Simulation summary

Fe substituting for Si in 3C-silicon carbide (space group F-43m, No. 216) (net magnetization 3 μB (q = +1), 4 μB (q = 0)) was studied in r2SCAN meta-GGA (remark: a lower electronic state was found; such values missed their lab check), where its lattice relaxation energy in charge state +1, starting from the relaxed structure of charge state 0 equals 0.26 eV, its Huang–Rhys factor on the q = +1 potential energy surface, starting from the q = 0 structure equals 4.0, its effective harmonic phonon energy of the q = +1 potential energy curve in the +1/0 configuration coordinate diagram equals 54 meV, its lattice relaxation energy in charge state 0, starting from the relaxed structure of charge state +1 equals 0.30 eV, its Huang–Rhys factor on the q = 0 potential energy surface, starting from the q = +1 structure equals 4.4 and its effective harmonic phonon energy of the q = 0 potential energy curve in the +1/0 configuration coordinate diagram equals 59 meV.